Calculations on face-centered cubic metallic rhodium(111) (8.8-Å-thick slab) with DFT (PBEsol) yield a surface energy of 2.4 J/m².